Simulation summary

CaMgRh2C2 (space group Fmmm) / AM05 / volume: 14.7 Å³ per atom
SrH4O2BrCl (space group Cm) / r²SCAN / volume: 18.1 Å³ per atom
Ga3AlPAs3 (space group Amm2) / GGA-PBEsol / volume: 22.1 Å³ per atom
Sc3HfTi2P6 (space group C2/m) / r²SCAN / volume: 17.4 Å³ per atom